crystal	symmetry	theory	average distance d_avg from La to the 4 nearest atoms [Å]	average distance d_avg from Y to the 4 nearest atoms [Å]
LaY5Ta2O14	C2/m	r2SCAN	2.449	2.271